First-principles data

With HSE, we obtain for orthorhombic beryllium silicon nitride a calculated lowest direct bandgap of 6.66 eV.